La4CoAg (space group P21/m)
functional: r2SCAN
electrons per atom (filled shells, Ag 4d): 9.7
band centre from the Fermi level (filled shells, Ag 4d): -5.14 eV

MgICl (space group No. 12)
functional: r2SCAN+rVV10
electrons per atom (filled shells, I 5p): 5.6
band centre from the valence band top (filled shells, I 5p): -1.55 eV
electrons per atom (filled shells, Cl 3p): 5.7
band centre from the valence band top (filled shells, Cl 3p): -3.33 eV

CaTi4O9 (space group P4/n)
functional: r2SCAN
electrons per atom (filled shells, Ti 3d): 2.0
band centre from the valence band top (filled shells, Ti 3d): -2.56 eV
electrons per atom (filled shells, O 2p): 4.9
band centre from the valence band top (filled shells, O 2p): -2.02 eV

La3Mg3Ir2Pd (space group P-62m)
functional: r2SCAN
electrons per atom (filled shells, Pd 4d): 9.5
band centre from the Fermi level (filled shells, Pd 4d): -3.33 eV

K6MnTe4 (space group P63mc)
functional: r2SCAN+rVV10
electrons per atom (filled shells, K 3p): 6.0
band centre from the valence band top (filled shells, K 3p): -13.96 eV
electrons per atom (filled shells, Mn 3d): 5.4
band centre from the valence band top (filled shells, Mn 3d): -2.60 eV
electrons per atom (filled shells, Te 5s): 1.8
band centre from the valence band top (filled shells, Te 5s): -9.61 eV

EuCuSe$_2$O$_6$ (space group No. 15)
functional: r2SCAN+U
electrons per atom (filled shells, Eu 5d): 0.9
band centre from the Fermi level (filled shells, Eu 5d): -5.15 eV
electrons per atom (filled shells, Eu 4f): 6.6
band centre from the Fermi level (filled shells, Eu 4f): -0.61 eV
electrons per atom (filled shells, Cu 3d): 9.5
band centre from the Fermi level (filled shells, Cu 3d): -3.72 eV

C$_{10}$H$_{20}$ClNO$_3$ (space group No. 9)
functional: r2SCAN+rVV10
electrons per atom (filled shells, N 2p): 2.6
band centre from the valence band top (filled shells, N 2p): -5.63 eV
electrons per atom (filled shells, Cl 3p): 5.7
band centre from the valence band top (filled shells, Cl 3p): -0.32 eV

Mo$_5$SiP$_2$ (space group No. 71)
functional: r2SCAN
electrons per atom (filled shells, Mo 4d): 5.4
band centre from the Fermi level (filled shells, Mo 4d): -2.94 eV
electrons per atom (filled shells, Si 3p): 2.7
band centre from the Fermi level (filled shells, Si 3p): -3.80 eV
electrons per atom (filled shells, P 3p): 3.3
band centre from the Fermi level (filled shells, P 3p): -5.18 eV

AlFeMg$_2$KSi$_3$O$_{12}$ (space group No. 1)
functional: r2SCAN+U
electrons per atom (filled shells, K 3p): 6.0
band centre from the valence band top (filled shells, K 3p): -11.38 eV
electrons per atom (filled shells, Fe 3d): 5.6
band centre from the valence band top (filled shells, Fe 3d): -5.13 eV
electrons per atom (filled shells, Al 3p): 0.7
band centre from the valence band top (filled shells, Al 3p): -3.56 eV

NbCl$_4$ (space group No. 12)
functional: r2SCAN+rVV10
electrons per atom (filled shells, Nb 4d): 3.7
electrons per atom (filled shells, Cl 3p): 5.3
band centre from the valence band top (filled shells, Cl 3p): -3.06 eV

BiNiY (space group No. 186)
functional: r2SCAN
electrons per atom (filled shells, Bi 6p): 3.7
band centre from the Fermi level (filled shells, Bi 6p): -3.80 eV

Sn$_5$GaIn$_6$ (space group No. 71)
functional: r2SCAN
electrons per atom (filled shells, Ga 4p): 2.0
band centre from the Fermi level (filled shells, Ga 4p): -3.47 eV
electrons per atom (filled shells, Sn 5s): 1.5
band centre from the Fermi level (filled shells, Sn 5s): -6.69 eV
electrons per atom (filled shells, Sn 5p): 2.4
band centre from the Fermi level (filled shells, Sn 5p): -3.09 eV